Calculated properties

## SnPbGe2Se4 (space group P4/mmm)
optB88-vdW results
elastic Debye temperature: 252.4 K

## wurtzite HgSe, (11-20)-oriented surface, slab thickness = 8.7 Å
PET-OMAD-S (machine-learned potential) results
surface energy: 0.1 J/m²

## AgAl (space group R-3m), (11-20) surface, 10.4 Å film
PET-MAD-S 1.6 (machine-learned potential) results
surface energy: 1.1 J/m²

## FeMoSi2 (space group P21), (100) surface, 13.9 Å film
r²SCAN+rVV10 results
remark: doubtful: it includes the strain energy of another functional's geometry
surface energy: 2.9 J/m²

## Ba2ZrSnO6 (space group Fm-3m), vanadium incorporated on the Zr sublattice, site fraction 1/4
GGA-PBE results
lattice constant a: 8.362 Å
mean distance from the doped site to its 6 nearest neighbours: 2.007 Å
change in volume per atom: -1.950 %

## PbSiO4 (space group Pmn2_1), (100)-oriented surface, slab thickness = 4.5 Å
LDA results
surface energy: 1.4 J/m²

## ZrSnS3Se (space group P3m1), N substituting for Se, 1 in 4
r²SCAN+D3(BJ) results
remark: doubtful
largest spin moment on one atom: 0.606 μB

## β-ZrI2, two-dimensional (2D) nanosheet, 1L
HSE06@PBE results
ionization energy: 4.2 eV

## Al3GaO6 (space group R3), Sn substituting for Al (site 2 of 3), 1 in 12
GGA-PBE results
net spin moment of the cell: 0.924 μB
largest spin moment on one atom: 0.316 μB

## MgZnSiS4 (space group Imma)
r²SCAN results
formation energy: -0.9 eV per atom

## Ni2Cu3Al5 (space group Cm), (010)-oriented surface, slab thickness = 8.0 Å
GGA-PBEsol results
work function: 4.8 eV

## MnPdGe, film, in (10-10) orientation,, approximately 10 Å thick, with Hf on the outermost Pd sites
r²SCAN results
work function: 3.8 eV

## Bi2Sb2Se3Te3 (space group Pm)
PET-MAD-S 1.6+D3(BJ) (machine-learned potential) results
lowest optical phonon at the zone centre (negative if imaginary): 32.56 cm⁻¹

## ZrTiP2Cl2, Bi incorporated on the Ti sublattice (Bi_Ti) in a sheet, site fraction 1/6
GGA-PBEsol results
computed gap between filled and empty levels: 0.064 eV

## WC-type MoP
LDA results
density of states within about 0.2 eV of the Fermi level: 0.409 states/eV per atom
mean Fermi velocity: 5.989 10⁵ m/s

## GeSi9C2 (space group Cm)
GGA-PBEsol results
remark: doubtful: it relaxed to a cell whose proportions differ from the given one's by over 8%
density of states within about 0.4 eV of the Fermi level: 0.137 states/eV per atom